Computed values

AuCu (space group Pm-3m) / r²SCAN+SOC / calculated band gap 0.00 eV